Compound	Symmetry	Case	Method	Remark	Result	observed
NiPd2IrGe2 (0 0 1) surface	P-4m2, tetragonal	film thickness 12.7 Å	r2SCAN+rVV10	-	density of states N(E) averaged over approximately E_F ± 0.2 eV 0.432 states/eV per atom	-
SnGe2Si5C4	Pm	-	rSCAN	doubtful: it includes the strain energy of another functional's geometry	formation energy per atom 0.6 eV per atom	-
Th4CdCu	I422	-	r2SCAN	-	density of states N(E) averaged over approximately E_F ± 0.4 eV 1.109 states/eV per atom; E_mix (ref. Th2Cu and Th2Cd, both I4/mcm) 36.02 meV/atom	-
Ga5Mo2	P4/mbm, tetragonal	-	PET-MAD-S 1.6 (machine-learned potential)	-	formation energy per atom -0.1 eV per atom	-
cubic diamond (carbon)	-	silicon on a lattice site, sublattice concentration 1/54	LDA	-	length of lattice vector a 3.574 angstrom; doped-site bond distance d_avg, averaged over the 4 nearest neighbours 1.719 angstrom; change in average atomic volume 3.015 %	-
Zn5S2Se2Te	R3m, rhombohedral	-	MACE-MPA-0 (machine-learned potential)	-	Hill shear modulus 23.70 GPa; Hill-averaged Young's modulus 62.07 GPa; elastic stiffness coefficient c11 86.62 GPa; elastic stiffness coefficient c12 40.30 GPa; elastic stiffness coefficient c13 31.98 GPa; elastic stiffness coefficient c33 108.2 GPa	-
NbZrHfVO8	I-4, tetragonal	-	PBEsol	-	cell volume per atom 11 Å³ per atom	-
ordered Mg0.5Zn0.5O	P-4m2, tetragonal	-	HSE06	-	calculated band gap 3.7 eV	Mg0.5Zn0.5O (alloy): band gap = 4.5 eV (film, metastable solid solution)
L12 Pt3Zn	Pm-3m, cubic	-	LDA	-	density of states N(E) averaged over approximately E_F ± 0.2 eV 0.968 states/eV per atom; average Fermi velocity 3.830 10⁵ m/s	-
LaPb3	P4/mmm	neutral La vacancy, under +1% of biaxial strain in the (001) plane, 32-atom cell, La-rich	LDA	doubtful: it includes the strain energy of another functional's geometry	formation energy E_f 2.5 eV	-
ordered Sc0.6In0.4N	C2/m, monoclinic	neutral oxygen interstitial, cell size N_atoms = 30	PBE	-	displacement d_max of the most displaced host atom 0.571 angstrom	-
rocksalt titanium monocarbide	Fm-3m, cubic	-	PBEsol	-	density of states N(E) averaged over approximately E_F ± 0.4 eV 0.161 states/eV per atom; directionally averaged bare plasma frequency 3.565 eV; ρ_0λ averaged over transport directions 23.93 10⁻¹⁶ Ω m²	-